Relaxed structures from a DFT study of As on Al's site at the Al core of the 90° Shockley partial in AlAs (F-43m)

They can include metastable forms and reference structures, such as a clean host or a free molecule. Learned potentials proposed many of the starting structures, and made any amorphous part.

The defect in the dipole's cell (Al287As289, charge +3, net moment 1 μB), relaxed in r2SCAN:
576
Lattice="19.6482 -19.728 0.0167 22.0094 19.728 -0.0284 0 0 16.0645" pbc="T T T"
As 20.43 -16.853 0.012
Al 22.721 -16.016 0.017
As 15.678 -13.559 0.01
As 22.626 -13.558 0.01
Al 18.004 -12.735 0.011
As 10.987 -10.272 0.021
Al 20.299 -9.452 0.004
As 27.227 -6.999 0.001
Al 29.536 -6.211 0.021
Al 8.615 -6.131 0.01
As 8.529 -3.652 0.013
As 29.603 -3.745 0.016
Al 3.805 -2.868 0.012
Al 1.094 0.42 0.018
As 35.474 2.832 0.009
As 7.614 2.903 -0.003
As 21.196 2.878 -0.01
Al 23.531 3.719 -0.011
Al 37.799 3.707 -0.013
Al 16.707 3.764 -0.002
As 30.649 6.115 0.037
As 16.747 6.199 0.003
As 23.636 6.176 -0.004
Al 19.054 7.007 -0.002
Al 25.969 6.992 0.003
Al 32.987 6.964 0.003
As 12.154 9.436 -0.011
As 19.065 9.454 0.005
As 26.002 9.457 -0.001
Al 14.46 10.23 0.027
Al 21.369 10.284 -0.005
Al 28.33 10.279 0.01
As 21.323 12.743 -0.009
As 28.305 12.752 -0.007
Al 16.722 13.489 -0.004
Al 23.63 13.565 -0.012
As 23.509 16.025 -0.023
Al 18.885 16.832 -0.023
As 3.437 -0.42 0.084
Al 7.901 0.453 0.095
Al 30.633 3.632 0.098
As 14.43 12.671 0.073
Al 31.921 -3.017 0.23
Al 14.118 0.672 0.236
As 32.476 -0.609 0.745
As 11.711 0.666 1.414
As 34.778 -0.616 1.75
As 12.266 -3.6 1.863
As 28.844 -0.472 1.939
Al 24.372 0.431 1.93
As 11.003 2.986 1.903
As 16.977 -16.843 2.015
Al 19.288 -16.013 2.022
As 19.171 -13.556 2.018
As 26.055 -13.513 1.998
Al 14.476 -12.768 2.019
Al 21.479 -12.733 2.018
As 14.474 -10.282 2.011
As 21.449 -10.275 2.011
As 28.336 -10.273 1.997
Al 16.812 -9.458 2.015
Al 30.648 -9.512 2.009
Al 9.824 -9.415 2.031
Al 23.753 -9.445 2.011
As 30.641 -7.084 2.014
As 16.857 -6.983 2.015
As 23.786 -6.989 2.006
As 9.836 -6.914 2.018
Al 19.197 -6.169 2.01
Al 26.096 -6.183 2.004
Al 12.186 -6.104 1.95
As 5.027 -3.674 2.026
As 19.332 -3.702 2.011
As 26.193 -3.721 1.997
Al 35.149 -3.047 2.018
Al 14.704 -2.861 1.977
Al 21.676 -2.862 1.999
Al 28.5 -2.931 2.014
As 22.016 -0.411 1.979
Al 17.552 0.426 2.007
Al 39.323 0.433 1.974
As 4.217 2.873 2.006
As 17.769 2.877 2.005
As 24.691 2.879 1.989
Al 34.197 3.583 2.02
Al 20.085 3.716 2.002
Al 27.061 3.683 2
Al 6.461 3.779 1.98
Al 13.294 3.857 1.997
As 34.147 6.081 2.002
As 20.179 6.17 2.006
As 27.139 6.151 2.007
As 13.294 6.267 2.006
Al 8.697 7.023 1.958
Al 15.619 7.009 2.014
Al 22.493 7.005 2.005
Al 29.485 6.958 2.049
As 15.613 9.443 2.031
As 29.512 9.446 2.019
As 22.523 9.465 2.005
Al 17.914 10.262 2.014
Al 24.841 10.29 2.006
As 17.869 12.712 2.015
As 24.81 12.755 1.999
Al 20.16 13.551 2.001
Al 27.129 13.587 2.003
As 20.039 16.009 1.987
Al 22.325 16.851 1.985
As 21.999 19.306 1.996
Al 32.933 -6.302 2.123
Al 7.34 -2.802 2.052
As 15.245 -0.438 2.055
Al 4.62 0.43 2.069
As 7.01 -0.352 2.201
As 31.763 2.783 2.153
As 32.889 -3.868 2.267
Al 31.076 0.413 2.476
As 11.855 -0.392 3.71
Al 11.147 -2.824 3.898
As 38.118 -0.423 3.922
Al 27.698 0.418 3.895
Al 35.738 0.418 3.887
As 9.864 6.217 3.941
As 20.442 -16.851 4.03
Al 22.735 -16.018 4.037
As 15.676 -13.566 4.023
As 22.625 -13.565 4.027
Al 18.002 -12.741 4.024
Al 24.915 -12.731 4.024
As 10.989 -10.279 4.032
As 17.978 -10.278 4.02
As 24.881 -10.285 4.018
Al 20.3 -9.457 4.019
Al 27.182 -9.489 4.008
Al 13.314 -9.418 4.013
As 27.183 -7.053 4.013
As 20.342 -6.995 4.015
As 13.34 -6.92 3.989
Al 29.498 -6.335 4.022
Al 22.659 -6.164 4.013
Al 15.701 -6.142 4.019
Al 8.676 -6.035 4.03
As 29.488 -3.917 4.006
As 36.284 -3.771 4.048
As 15.808 -3.664 4.026
As 22.785 -3.703 4.007
As 8.692 -3.503 4.03
Al 3.793 -2.873 4.028
Al 18.198 -2.866 4.016
Al 25.104 -2.878 4.002
As 3.463 -0.418 4.046
As 25.393 -0.422 3.973
Al 1.13 0.425 4.013
Al 20.917 0.427 4.013
Al 14.154 0.46 4.028
As 28.21 2.84 4.03
As 14.349 2.905 3.978
As 21.204 2.877 4.009
As 35.452 2.86 4.009
As 7.538 3.003 4.007
Al 16.66 3.722 4.008
Al 23.541 3.714 4.001
Al 37.794 3.7 3.989
Al 9.815 3.781 4.005
As 16.73 6.167 4.019
As 23.647 6.177 4.008
Al 12.152 7.038 4.014
Al 19.04 6.989 4.013
Al 25.979 7.001 4.012
Al 32.988 6.954 4.017
As 19.058 9.44 4.017
As 12.147 9.464 4.016
As 26.021 9.474 4.011
Al 14.465 10.217 4.047
Al 21.362 10.276 4.013
Al 28.352 10.312 4.02
As 21.319 12.734 4.008
As 28.355 12.803 4.006
Al 16.723 13.503 4.032
Al 23.624 13.56 4.005
As 23.501 16.019 3.994
Al 18.881 16.852 3.986
As 18.559 -0.417 4.055
Al 30.621 3.626 4.15
As 30.645 6.109 4.081
As 14.447 12.648 4.09
Al 31.699 -3.042 4.269
Al 8.014 0.61 4.275
As 31.183 -0.623 4.803
Al 10.342 0.664 5.36
As 28.87 -0.619 5.777
As 34.806 -0.48 5.927
Al 39.302 0.423 5.94
As 10.989 2.958 5.949
As 16.959 -16.851 6.027
Al 19.277 -16.023 6.036
As 19.163 -13.564 6.036
As 26.063 -13.52 6.041
Al 14.511 -12.727 6.032
Al 21.473 -12.742 6.036
As 14.49 -10.254 6.018
As 21.441 -10.283 6.03
As 28.341 -10.279 6.011
Al 23.745 -9.456 6.025
Al 30.645 -9.491 6.044
Al 9.826 -9.415 6.04
Al 16.824 -9.446 6.026
As 16.866 -6.978 6.018
As 23.772 -7.003 6.024
As 9.838 -6.914 6.034
Al 19.204 -6.167 6.022
Al 26.082 -6.213 6.023
Al 12.181 -6.078 6.006
As 26.154 -3.762 6.02
As 5.011 -3.701 6.025
As 19.338 -3.705 6.017
As 12.242 -3.561 5.997
Al 28.464 -3.038 6.003
Al 21.68 -2.866 6.017
Al 35.125 -2.943 6.037
Al 7.318 -2.821 6.037
Al 14.663 -2.834 6.05
As 22.019 -0.416 6.02
Al 24.347 0.442 5.999
As 4.217 2.876 6.035
As 17.745 2.872 6.021
As 24.675 2.888 6.016
Al 20.073 3.707 6.016
Al 27.031 3.706 6.016
Al 6.473 3.768 6.047
Al 13.26 3.777 5.973
As 13.295 6.208 6.004
As 20.173 6.163 6.021
As 27.13 6.169 6.027
As 34.195 6.161 6.025
Al 8.711 7.009 5.974
Al 15.604 6.994 6.028
Al 22.491 6.996 6.017
As 22.52 9.456 6.019
As 29.508 9.463 6.034
Al 17.915 10.248 6.026
Al 24.838 10.278 6.018
As 17.879 12.695 6.027
As 24.803 12.741 6.011
Al 20.162 13.557 6.014
Al 27.121 13.567 6.011
As 20.041 16.019 5.997
Al 22.329 16.858 6.001
As 22.011 19.317 5.984
As 30.64 -7.058 6.051
Al 32.942 -6.294 6.109
As 6.799 -0.41 6.148
As 14.998 -0.375 6.149
Al 4.501 0.422 6.09
Al 17.408 0.43 6.057
Al 34.274 3.696 6.051
Al 29.473 6.981 6.064
As 15.612 9.432 6.052
As 32.907 -3.856 6.196
As 31.942 2.835 6.173
Al 32.593 0.456 6.488
As 10.357 -0.391 7.674
Al 10.856 -2.817 7.94
As 25.548 -0.417 7.95
Al 27.936 0.422 7.912
Al 35.963 0.399 7.888
Al 9.867 3.805 7.949
As 20.437 -16.852 8.047
As 15.678 -13.557 8.043
As 22.633 -13.56 8.043
Al 18.004 -12.734 8.045
Al 24.917 -12.697 8.038
As 17.975 -10.268 8.039
As 24.897 -10.251 8.033
Al 20.299 -9.451 8.038
Al 27.206 -9.455 8.021
Al 13.319 -9.434 8.027
As 20.339 -6.987 8.036
As 27.229 -7.003 8.03
As 13.359 -6.95 7.999
Al 15.713 -6.161 8.027
Al 22.659 -6.16 8.033
Al 8.614 -6.131 8.046
As 36.278 -3.793 8.024
As 8.532 -3.661 8.047
As 15.844 -3.694 8.023
As 22.789 -3.696 8.029
As 29.603 -3.746 8.048
Al 3.814 -2.865 8.046
Al 18.212 -2.878 8.027
Al 25.114 -2.864 8.022
As 18.562 -0.43 8.023
As 38.269 -0.432 7.979
Al 20.895 0.428 8.012
As 35.474 2.833 8.042
As 7.635 2.891 8.023
As 21.193 2.877 8.025
As 28.239 2.861 8.003
As 14.361 3.035 8.019
Al 23.529 3.719 8.023
Al 37.799 3.708 8.02
Al 16.688 3.761 8.03
As 9.857 6.232 7.984
As 16.744 6.197 8.036
As 23.635 6.176 8.029
Al 12.16 7.01 8.013
Al 19.052 7.006 8.03
Al 25.968 6.991 8.036
Al 32.986 6.966 8.035
As 12.157 9.439 8.022
As 19.065 9.454 8.037
As 26.001 9.456 8.031
Al 21.369 10.285 8.027
Al 28.328 10.278 8.043
As 21.325 12.744 8.023
As 28.304 12.749 8.026
Al 16.723 13.489 8.029
Al 23.632 13.568 8.02
As 23.516 16.028 8.009
Al 18.886 16.832 8.01
Al 22.729 -16.018 8.055
As 10.986 -10.269 8.052
Al 29.536 -6.211 8.053
As 3.456 -0.416 8.118
Al 1.107 0.421 8.053
Al 7.991 0.437 8.099
Al 30.633 3.633 8.13
As 30.649 6.116 8.07
Al 14.461 10.232 8.06
As 14.431 12.673 8.106
Al 14.075 0.643 8.201
Al 31.92 -3.017 8.263
As 32.476 -0.609 8.777
Al 11.521 0.653 9.547
As 34.777 -0.615 9.782
As 12.247 -3.598 9.895
As 16.979 -16.842 10.047
As 19.173 -13.556 10.05
As 26.067 -13.526 10.031
Al 21.482 -12.734 10.049
As 14.471 -10.276 10.042
As 21.451 -10.276 10.043
As 28.337 -10.268 10.029
Al 16.809 -9.452 10.048
Al 30.65 -9.511 10.041
Al 23.756 -9.447 10.043
As 30.642 -7.082 10.047
As 16.852 -6.977 10.049
As 23.788 -6.991 10.039
Al 19.193 -6.165 10.043
Al 26.098 -6.187 10.036
Al 12.182 -6.092 9.985
As 19.326 -3.699 10.046
As 26.195 -3.725 10.029
Al 35.15 -3.046 10.05
Al 14.675 -2.853 10.009
Al 21.67 -2.862 10.033
Al 28.5 -2.932 10.046
As 28.845 -0.473 9.971
As 22.007 -0.41 10.015
Al 17.506 0.428 10.038
Al 24.366 0.43 9.964
Al 39.326 0.434 10.005
As 4.233 2.87 10.04
As 17.756 2.876 10.036
As 24.689 2.878 10.022
As 10.968 2.986 9.962
Al 20.074 3.714 10.034
Al 27.06 3.682 10.033
Al 6.486 3.76 10.011
Al 13.24 3.836 10.03
As 34.147 6.082 10.034
As 20.176 6.168 10.038
As 27.138 6.15 10.039
As 13.297 6.254 10.038
Al 8.703 7.028 9.99
Al 15.612 7.007 10.046
Al 22.49 7.005 10.037
As 22.522 9.465 10.037
Al 17.914 10.262 10.046
Al 24.841 10.291 10.038
As 17.87 12.712 10.047
As 24.813 12.757 10.031
Al 20.161 13.552 10.033
Al 27.132 13.59 10.035
As 20.041 16.01 10.019
Al 22.328 16.851 10.016
As 22.002 19.306 10.025
Al 19.29 -16.013 10.054
Al 14.475 -12.763 10.051
Al 9.823 -9.415 10.064
As 9.835 -6.916 10.052
As 5.037 -3.67 10.058
Al 7.357 -2.801 10.088
As 15.184 -0.424 10.087
Al 4.661 0.43 10.096
Al 34.196 3.585 10.052
Al 29.484 6.957 10.081
As 15.615 9.442 10.063
As 29.511 9.445 10.052
Al 32.934 -6.301 10.155
As 7.071 -0.343 10.224
As 31.763 2.783 10.186
As 32.89 -3.867 10.299
Al 31.076 0.414 10.509
As 11.798 -0.414 11.762
Al 27.698 0.417 11.927
Al 35.738 0.419 11.918
As 17.978 -10.277 12.05
As 24.884 -10.288 12.049
Al 20.299 -9.457 12.049
Al 27.185 -9.491 12.043
Al 13.313 -9.414 12.046
As 27.185 -7.054 12.047
As 20.342 -6.995 12.045
As 13.335 -6.917 12.024
Al 22.659 -6.164 12.044
As 29.489 -3.917 12.038
As 22.784 -3.704 12.037
Al 18.182 -2.863 12.049
Al 25.104 -2.88 12.033
Al 11.163 -2.807 11.956
As 25.394 -0.424 12.003
As 38.118 -0.422 11.952
Al 1.137 0.425 12.038
Al 20.896 0.427 12.045
As 14.333 2.887 12.004
As 21.197 2.876 12.039
As 35.452 2.86 12.04
As 7.571 3.001 12.049
Al 16.639 3.713 12.038
Al 23.536 3.713 12.032
Al 37.794 3.701 12.019
Al 9.844 3.822 11.999
As 23.644 6.175 12.04
As 9.857 6.25 11.994
Al 12.153 7.041 12.039
Al 19.035 6.986 12.045
Al 25.977 7 12.044
Al 32.988 6.954 12.05
As 19.057 9.437 12.049
As 12.15 9.467 12.049
As 26.02 9.472 12.043
Al 21.361 10.275 12.045
As 21.319 12.734 12.04
As 28.355 12.801 12.039
Al 23.624 13.56 12.036
As 23.503 16.019 12.026
Al 18.882 16.853 12.017
As 20.446 -16.851 12.06
Al 22.74 -16.02 12.065
As 15.675 -13.565 12.053
As 22.629 -13.567 12.058
Al 18.001 -12.74 12.054
Al 24.92 -12.734 12.051
As 10.988 -10.279 12.065
Al 29.498 -6.334 12.054
Al 15.693 -6.132 12.053
Al 8.675 -6.034 12.063
As 36.285 -3.77 12.079
As 15.791 -3.652 12.061
As 8.7 -3.509 12.069
Al 3.795 -2.874 12.056
As 3.474 -0.418 12.063
As 18.526 -0.412 12.088
Al 14.072 0.436 12.081
As 28.21 2.84 12.062
As 30.645 6.109 12.113
As 16.726 6.161 12.05
Al 14.467 10.22 12.078
Al 28.35 10.311 12.052
As 14.449 12.65 12.122
Al 16.724 13.504 12.063
Al 30.621 3.626 12.182
Al 31.699 -3.041 12.301
Al 8.025 0.605 12.347
As 31.183 -0.623 12.835
Al 10.38 0.645 13.438
As 28.87 -0.619 13.809
As 14.49 -10.255 14.049
As 16.866 -6.978 14.046
As 19.337 -3.704 14.043
As 12.236 -3.581 14.049
Al 28.464 -3.038 14.036
Al 21.679 -2.867 14.046
As 34.807 -0.48 13.958
As 22.016 -0.417 14.043
Al 24.345 0.441 14.027
Al 39.302 0.423 13.969
As 17.741 2.87 14.049
As 24.673 2.888 14.046
As 10.992 2.958 13.964
Al 20.069 3.705 14.046
Al 27.03 3.705 14.047
Al 13.265 3.776 13.994
As 13.295 6.207 14.033
Al 8.708 7.016 14.018
Al 22.489 6.994 14.049
As 24.801 12.739 14.044
Al 20.162 13.557 14.046
Al 27.118 13.564 14.042
As 20.04 16.018 14.029
Al 22.327 16.858 14.031
As 22.012 19.317 14.008
As 16.958 -16.852 14.057
Al 19.276 -16.023 14.064
As 19.163 -13.565 14.065
As 26.061 -13.519 14.075
Al 14.511 -12.728 14.063
Al 21.472 -12.742 14.064
As 21.441 -10.284 14.06
As 28.339 -10.274 14.054
Al 23.745 -9.456 14.054
Al 30.645 -9.49 14.075
Al 9.825 -9.42 14.073
Al 16.824 -9.446 14.056
As 30.64 -7.058 14.084
As 23.772 -7.004 14.055
As 9.837 -6.92 14.067
Al 32.943 -6.293 14.141
Al 19.203 -6.166 14.052
Al 26.082 -6.213 14.055
Al 12.18 -6.087 14.05
As 26.155 -3.762 14.051
As 5.004 -3.706 14.059
Al 35.126 -2.943 14.069
Al 7.311 -2.831 14.058
Al 14.649 -2.828 14.093
Al 4.483 0.417 14.121
Al 17.383 0.431 14.101
As 4.215 2.874 14.067
Al 34.274 3.695 14.083
Al 6.47 3.768 14.066
As 20.171 6.162 14.052
As 27.129 6.168 14.058
As 34.195 6.16 14.057
Al 15.604 6.993 14.058
Al 29.472 6.979 14.096
As 15.612 9.431 14.084
As 22.518 9.454 14.051
As 29.507 9.46 14.066
Al 17.914 10.248 14.058
Al 24.837 10.277 14.05
As 17.879 12.694 14.059
As 32.907 -3.856 14.229
As 6.776 -0.421 14.187
As 14.96 -0.363 14.211
As 31.942 2.834 14.205
Al 32.593 0.456 14.521
As 10.251 -0.379 15.795
Al 27.937 0.422 15.943
Al 35.964 0.398 15.919
Al 9.85 3.785 15.936
As 13.365 -6.961 16.035
Al 10.865 -2.839 15.992
As 18.575 -0.432 16.046
As 25.549 -0.417 15.978
As 38.27 -0.432 16.01
Al 20.904 0.428 16.039
As 28.239 2.861 16.034
As 14.377 3.048 16.047
As 9.86 6.213 16.028
Al 12.16 7.008 16.037
Al 24.908 -12.693 16.066
As 17.976 -10.27 16.069
As 24.894 -10.248 16.065
Al 27.202 -9.45 16.058
Al 13.322 -9.443 16.062
As 20.339 -6.988 16.065
Al 15.717 -6.167 16.059
Al 22.659 -6.161 16.063
As 36.278 -3.794 16.056
As 15.851 -3.7 16.05
As 22.79 -3.696 16.058
Al 18.219 -2.88 16.057
Al 25.115 -2.863 16.052
